SnNiSc, (100) slab, approximately 10 Å thick, with Si on the outermost Sn sites by GGA-PBEsol => work function 4.37 eV
hexagonal Al3MnSc3Si2 in P-62m, (10-10) face, slab thickness = 5.7 Å by HSE06 (remark: not the ground state) => work function 3.54 eV
tetragonal Li2HOCl in P4mm, 2D sheet, N = 3 layers by LDA (remark: doubtful) => work function 8.66 eV
In2Ga3As2Sb3 in Imm2, (100) surface, 6.5 Å film by GGA-PBEsol (remark: doubtful) => work function 4.60 eV